Computed values

crystal & symmetry & case & theory & remark & γ_surf [J m⁻²] \\
\hline
Ag2CdSiS4(001) surface & I-42m, No. 121 & - & r2SCAN & may be polar & 1.13 \\
RhSbTe(201) surface & P213, No. 198 & - & r2SCAN & - & 1.10 \\
Cu2BeGeSe4 & I-4 & (110) surface & r2SCAN & - & 0.71 \\
Ba5Cr5O14(01-12) surface & P-3m1, No. 164 & - & r2SCAN & - & 0.88 \\
MgZrO3 & R3c & (01-15) surface & r2SCAN & - & 1.78 \\
LaPdSn(10-10) surface & P-62m, No. 189 & - & r2SCAN & - & 1.12 \\
Mn3Fe3(PO4)4 & P21 & (101) surface & r2SCAN & - & 0.82 \\
TiSnO4(100) surface & P-421m, No. 113 & - & r2SCAN & - & 1.15 \\